Computed values

* gaseous Co(SiH3)(CO)3⁺, doublet, rearranged, cation of: tricarbonyl(silyl)cobalt: ωB97X-D3(BJ) internuclear separation R(Co–Si) 2.392 Å, closest Co-C distance 1.852 Å